First-principles data

PBEsol predicts that the band of the skeletal bend at N bonded to two C and Sn (mixed with the Sn-N stretch of N bonded to two C and Sn; skeletal bend at Sn bonded to three N and O; one mode per cell) at the reacting site after the step O-SiMe3* + Sn(NMe2)4 → O-Sn(NMe2)3* + SiMe3(NMe2) (earlier: SiMe3(NMe2) binds at O-H and loses NMe2 as HNMe2) on Q³ α-cristobalite SiO2(101) surface (4.9 SiOH nm⁻²) (supercell cross-section 1.6 nm²) (remark: not checked against measurements; the product may have lower forms) has an infrared intensity (per cell, field normal to the surface) of 0.3 km/mol.

rev-vdW-DF2 gives the band of the C-H stretch of CH3 bonded to N (the highest in wavenumber of 3 such; 3 modes per cell) at the reacting site after the step Ti(NMe2)4 → Ti(NMe2)3* + NMe2* on Ru(0001), with a quarter layer of O in hcp hollows (2×2) (1.0 nm² cell) (remark: not checked against measurements; the product may have lower forms) an infrared intensity (per cell, field normal to the surface) of 55 km/mol.

r2SCAN+rVV10 predicts that the band of the symmetric Hf-N stretch of NH2 bonded to Hf (one mode per cell) at the reacting site after the step N-H* + N-Hf(NH2)3* → (N)2Hf(NH2)2* + NH3 (earlier: HfCl4 binds at N-H and loses Cl as HCl, then NH3 replaces the grafted group's Cl with NH2, releasing HCl (three times)) on AlN(10-10) with 1 ML NH2 atop surface Al and 1 ML H atop surface N (one per site) (supercell cross-section 0.9 nm²) (remark: not checked against measurements; the product may have lower forms; less sure, as it couples to atoms that were held) has an infrared intensity (per cell, field normal to the surface) of 47 km/mol.

PBEsol predicts that the band of the Si-N stretch of NH2 bonded to Hf and Si (mixed with the Si-N stretch of NH bonded to Hf and Si; symmetric Si-N stretch of N bonded to Hf and two Si; the higher in wavenumber of 2 such; 2 modes per cell) at the reacting site after the step N-H* + N-HfCl3* → (N)2HfCl2* + HCl (earlier: HfCl4 binds at N-H and loses Cl as HCl) on NH2/NH-terminated β-Si3N4(0001) (6.0 NH2 nm⁻², 6.0 NH nm⁻²) (supercell cross-section 1.5 nm²) (remark: not checked against measurements; another conformer than in r2SCAN+rVV10; the product may have lower forms; rough, from few k-points) has an infrared intensity (per cell, summed over both in-plane directions) of 660 km/mol.

r2SCAN+rVV10 gives the band of the bend of CH bonded to two C and Ru (the 6th highest in wavenumber of 6 such; 3 modes per cell) at the reacting site after the step Ru(EtCp)2 → C14H17Ru* + H* (Ru(EtCp)2 dissociates at a C-H bond of an ethyl's CH3) on Ir(111) with 0.25 ML of O in fcc hollows, (2×2) (supercell cross-section 1.0 nm²) (remark: not checked against measurements; the product may have lower forms) an infrared intensity (per cell, field normal to the surface) of 1.7 km/mol.

PBEsol gives the band of the O-H stretch of hydrogen-bonded OH bonded to two Hf (one mode per cell) at the reacting site before the step O-H* + MoO2Cl2 → O-MoO2Cl* + HCl on amorphous HfO2 with 6.7 OH per nm² (1.2 nm² cell) (remark: not checked against measurements; one small patch, and a learned potential made the glass) an infrared intensity (per cell, field normal to the surface) of 9.2 km/mol.

PBEsol gives the band of the rock of CH3 bonded to C (mixed with the C-C stretch of CH3 bonded to C; the lower in wavenumber of 2 such; one mode per cell) at the reacting site after the step EtSH → SEt* + H* (EtSH dissociates at a bond to H) on bare W(110) (1.1 nm² cell) (remark: not checked against measurements; the product may have lower forms) an infrared intensity (per cell, field normal to the surface) of 7.5 km/mol.

rev-vdW-DF2 predicts that the band of the Si-N stretch of NH2 bonded to Si (4 modes per cell) on (NH2 + H)/Si(100)-(2×1) with one pair on every dimer and all pairs oriented alike along the row (supercell cross-section 1.2 nm²) (remark: not checked against measurements) has an infrared intensity (per cell, field normal to the surface) of 37 km/mol.